{"formula": "monoclinic Ag2Sc2SnS6 (silver scandium tin sulfide)", "sg": "C2/m", "xc": "HSE", "clamped-ion dielectric permittivity ε(∞)": 6.91, "real part of the refractive index": 2.63, "optical birefringence": 0.178, "below-gap reflectance": 0.201, "high-frequency polarizability α_∞ [Å³ per formula unit]": 37.3}
{"formula": "tetragonal Gd2MoO6 (gadolinium molybdenum oxide)", "sg": "I4_1/acd", "xc": "HSE", "clamped-ion dielectric permittivity ε(∞)": 4.12, "real part of the refractive index": 2.03, "optical birefringence": 0.002, "below-gap reflectance": 0.116, "high-frequency polarizability α_∞ [Å³ per formula unit]": 14.6}
{"formula": "monoclinic SrCuIrO6 (strontium copper iridium oxide)", "sg": "C2", "xc": "r2SCAN and HSE06", "clamped-ion dielectric permittivity ε(∞)": 6.13, "lattice contribution to the permittivity ε_latt": 6.44, "real part of the refractive index": 2.48, "optical birefringence": 0.770, "below-gap reflectance": 0.180, "high-frequency polarizability α_∞ [Å³ per formula unit]": 18.4}
{"formula": "orthorhombic Tl2TiO3 (thallium titanium oxide)", "sg": "Pnma", "xc": "r²SCAN", "clamped-ion dielectric permittivity ε(∞)": 5.13, "lattice contribution to the permittivity ε_latt": 8.97, "real part of the refractive index": 2.26, "optical birefringence": 0.086, "below-gap reflectance": 0.150, "high-frequency polarizability α_∞ [Å³ per formula unit]": 16.0}
{"formula": "rhombohedral Mg3Ni3PtO8 (magnesium nickel platinum oxide)", "sg": "R-3m", "xc": "HSE", "clamped-ion dielectric permittivity ε(∞)": 4.00, "real part of the refractive index": 2.00, "optical birefringence": 0.118, "below-gap reflectance": 0.111, "high-frequency polarizability α_∞ [Å³ per formula unit]": 17.9}
{"formula": "orthorhombic TaO(PO4)", "sg": "Pnma", "xc": "HSE", "clamped-ion dielectric permittivity ε(∞)": 3.18, "real part of the refractive index": 1.78, "optical birefringence": 0.071, "below-gap reflectance": 0.079, "high-frequency polarizability α_∞ [Å³ per formula unit]": 10.3}
{"formula": "V2O2F3", "sg": "P-1", "xc": "r2SCAN+U and HSE06", "clamped-ion dielectric permittivity ε(∞)": 4.30, "lattice contribution to the permittivity ε_latt": 9.14, "real part of the refractive index": 2.07, "optical birefringence": 0.377, "below-gap reflectance": 0.122, "high-frequency polarizability α_∞ [Å³ per formula unit]": 9.45}
{"formula": "monoclinic Li5TaO5 (lithium tantalum oxide)", "sg": "C2/m", "xc": "HSE", "clamped-ion dielectric permittivity ε(∞)": 3.24, "real part of the refractive index": 1.80, "optical birefringence": 0.062, "below-gap reflectance": 0.082, "high-frequency polarizability α_∞ [Å³ per formula unit]": 10.9}
{"formula": "Sr4SbAsO", "sg": "I4mm", "xc": "r2SCAN and r2SCAN+rVV10", "clamped-ion dielectric permittivity ε(∞)": 6.89, "lattice contribution to the permittivity ε_latt": 11.5, "real part of the refractive index": 2.63, "optical birefringence": 0.064, "below-gap reflectance": 0.201, "high-frequency polarizability α_∞ [Å³ per formula unit]": 32.0}
{"formula": "LaZr2F11", "sg": "Ibam", "xc": "HSE", "clamped-ion dielectric permittivity ε(∞)": 2.23, "real part of the refractive index": 1.49, "optical birefringence": 0.029, "below-gap reflectance": 0.039, "high-frequency polarizability α_∞ [Å³ per formula unit]": 15.3}
{"formula": "monoclinic CsMo2O2(PO4)(P2O7)", "sg": "P2/c", "xc": "HSE", "clamped-ion dielectric permittivity ε(∞)": 2.88, "real part of the refractive index": 1.70, "optical birefringence": 0.095, "below-gap reflectance": 0.067, "high-frequency polarizability α_∞ [Å³ per formula unit]": 26.5}
{"formula": "trigonal SrBiSbO6", "sg": "P-31c", "xc": "HSE", "clamped-ion dielectric permittivity ε(∞)": 3.50, "real part of the refractive index": 1.87, "optical birefringence": 0.247, "below-gap reflectance": 0.092, "high-frequency polarizability α_∞ [Å³ per formula unit]": 14.9}
{"formula": "hexagonal LiClO4·3H2O", "sg": "P6_3mc", "xc": "HSE", "clamped-ion dielectric permittivity ε(∞)": 2.22, "real part of the refractive index": 1.49, "optical birefringence": 0.048, "below-gap reflectance": 0.039, "high-frequency polarizability α_∞ [Å³ per formula unit]": 9.00, "expt.": "refractive index 1.4832 (hexagonal, single crystal, at 589 nm, in the basal plane, 298 K)"}
{"formula": "monoclinic La2Ti2SiO9", "sg": "C2/m", "xc": "r²SCAN", "clamped-ion dielectric permittivity ε(∞)": 4.54, "lattice contribution to the permittivity ε_latt": 27.3, "real part of the refractive index": 2.13, "optical birefringence": 0.135, "below-gap reflectance": 0.131, "high-frequency polarizability α_∞ [Å³ per formula unit]": 22.6}
{"formula": "PrTa3O9", "sg": "P21/m", "xc": "r²SCAN", "remark": "has imaginary modes", "clamped-ion dielectric permittivity ε(∞)": 4.85, "real part of the refractive index": 2.20, "optical birefringence": 0.138, "below-gap reflectance": 0.141, "high-frequency polarizability α_∞ [Å³ per formula unit]": 22.7, "max. polar LO freq. [cm-1]": 940}
{"formula": "monoclinic Ba3Sr2CaS6 (barium strontium calcium sulfide)", "sg": "C2/m", "xc": "HSE", "clamped-ion dielectric permittivity ε(∞)": 4.33, "real part of the refractive index": 2.08, "optical birefringence": 0.008, "below-gap reflectance": 0.123, "high-frequency polarizability α_∞ [Å³ per formula unit]": 43.8}